{"formula": "SnSi2O6", "sg": "C2", "xc": "PBE+SOC", "average electron effective mass [m0]": 0.61}
{"formula": "CsCdI2Br", "sg": "C2", "xc": "DFT-PBEsol", "average electron effective mass [m0]": 0.40}
{"formula": "SnS2", "sg": "Fd-3m", "case": "-0.8% uniaxial strain parallel to [111]", "xc": "DFT-PBE", "average electron effective mass [m0]": 0.40}
{"formula": "MgZnO2", "sg": "R-3m", "xc": "LDA+U", "average electron effective mass [m0]": 0.29}
{"formula": "hieratite (K2SiF6)", "xc": "DFT-PBE", "average electron effective mass [m0]": 0.58}
{"formula": "Ag3InS2", "sg": "Ibam", "xc": "DFT-PBEsol", "remark": "doubtful", "average electron effective mass [m0]": 0.26}
{"formula": "CsRb5Au2Ge8", "sg": "Pmm2", "case": "(001) in-plane biaxial strain of -2.4%", "xc": "DFT-PBEsol", "average electron effective mass [m0]": 0.58}
{"formula": "spinel Y2CdS4", "case": "(001) in-plane biaxial strain of +1%", "xc": "DFT-PBEsol", "average electron effective mass [m0]": 0.22}
{"formula": "LuScSi2O7", "sg": "C2", "case": "-1.6% biaxial strain in the (010) plane", "xc": "DFT-PBE", "average electron effective mass [m0]": 2.41}
{"formula": "SnHfS4", "case": "nanosheet, lattice fixed to that of SnPtS4", "xc": "DFT-PBEsol", "remark": "doubtful: the gap is so narrow that the bands may be inverted", "average electron effective mass [m0]": 0.30}
{"formula": "Ga4SeS3", "case": "nanosheet, +1.6% in-plane uniaxial strain perpendicular to the shortest lattice vector, other dimensions fixed", "xc": "DFT (LDA)", "average electron effective mass [m0]": 0.19}
{"formula": "Cd2SSe", "sg": "R3m", "case": "+3.6% shear strain between [11-20] and [0001]", "xc": "DFT-PBE", "remark": "doubtful: the differences between the cells may be largely numerical noise or rounding", "average electron effective mass [m0]": 0.08}
{"formula": "Ba2TiSnO6", "sg": "Pmm2", "xc": "revPBE", "average electron effective mass [m0]": 0.34}
{"formula": "Ge3Si3N8", "sg": "Imm2", "case": "(001) in-plane biaxial strain of +3%", "xc": "DFT-PBE", "average electron effective mass [m0]": 0.38}
{"formula": "Sc2CS", "sg": "P3m1", "xc": "DFT-PBE", "average electron effective mass [m0]": 1.22}
{"formula": "NbVWO8", "sg": "Cm", "xc": "DFT (r2SCAN)", "average electron effective mass [m0]": 0.82}
{"formula": "24R-SiC", "sg": "R3m", "case": "biaxially strained by +3% in the (0001) plane, cell otherwise fixed", "xc": "DFT-PBEsol", "average electron effective mass [m0]": 0.41, "measured": "unstrained SiC (phase not stated): electron mass 0.6 m_e (mean value)"}
{"formula": "SnWO5", "sg": "C2", "xc": "AM05", "average electron effective mass [m0]": 1.24}
{"formula": "Al3PAs2", "sg": "P3m1", "case": "lattice fixed to that of Ga3PAs2", "xc": "WC", "average electron effective mass [m0]": 0.32}
{"formula": "GeSi5N8", "sg": "Pm", "case": "(001) in-plane biaxial strain of +3%", "xc": "PBE+D3(BJ)", "average electron effective mass [m0]": 0.50}
{"formula": "Ge3Si2", "sg": "R-3m", "case": "(0001) in-plane biaxial strain of +1.2%", "xc": "DFT-PBEsol", "average electron effective mass [m0]": 0.28}
{"formula": "Mg2SnGeO4", "sg": "Cm", "xc": "rev-vdW-DF2", "average electron effective mass [m0]": 0.51}
{"formula": "Mg2CdZn3O6", "sg": "P3m1", "xc": "PBEsol+D3", "average electron effective mass [m0]": 0.25}
{"formula": "InGa2N3", "sg": "Cm", "case": "biaxially strained by +3% in the (001) plane, cell otherwise fixed", "xc": "DFT-PBEsol", "average electron effective mass [m0]": 0.07}